Formula  System  Functional  Remark  Harmonic wavenumber [cm-1]
β-Si3N4(0001) with 6.0 NH2 and 6.0 NH per nm²  band of the antisymmetric N-H stretch of weakly hydrogen-bonded NH2 bonded to Hf and Si (one mode per cell) at the reacting site after the step N-Hf(NH2)(NEtMe)2* + NH3 → N-Hf(NH2)2(NEtMe)* + HNEtMe (earlier: Hf(NEtMe)4 binds at N-H and loses NEtMe as HNEtMe, then NH3 replaces the grafted group's NEtMe with NH2, releasing HNEtMe), 1.5 nm² cell  PBEsol  such values missed their lab check in r2SCAN+rVV10; the product may have lower forms  3446